First-principles data

formula	symmetry	method	result
MoRh7	Fm-3m	r2SCAN meta-GGA	permittivity at 633 nm (ε1) -30; permittivity at 633 nm (ε2) 40
LiAg5Cl8	I-4, #82	r2SCAN meta-GGA	plasma frequency 1.76 eV; rms Fermi velocity 2.02 ×10⁵ m/s; resistivity times mean free path 34.8 ×10⁻¹⁶ Ω m²; lowest plasma frequency 1.13 eV; highest plasma frequency 2.00 eV; resistivity times mean free path along best axis 27.0 ×10⁻¹⁶ Ω m²
KTl2SbCl6	R3	r2SCAN+rVV10	mean Bader basin volume (K) 20.6 Å³; mean Bader basin volume (Tl) 34.6 Å³; mean Bader basin volume (Sb) 19.2 Å³; mean Bader basin volume (Cl) 33.7 Å³
MgPdAg	Cm, #8	r2SCAN meta-GGA	computed band gap 0.00 eV
MgAg6Al6	P6/mmm, #191	r2SCAN meta-GGA	shear modulus 20.8 GPa; Young's modulus 57.9 GPa; Poisson ratio 0.39; density 6.19 g/cm³; hydrostatic bulk modulus 87.5 GPa; universal anisotropy index 1.7
Y9Mg5Ni4	P4/mmm, #123	r2SCAN meta-GGA	width of hyperbolic range 0.00 eV; mean interband ε2 from 800 to 2500 nm 38
Y2Pt3ZnSi4	P-4m2	r2SCAN meta-GGA	shear modulus 55.1 GPa; Young's modulus 147 GPa; Poisson ratio 0.34; density 9.13 g/cm³; hydrostatic bulk modulus 151 GPa; universal anisotropy index 0.36
ZnSc4Se3	Cmmm, #65	r2SCAN meta-GGA	elastic constant (C44) 30.0 GPa; elastic constant (C55) 78.4 GPa; elastic constant (C66) 35.9 GPa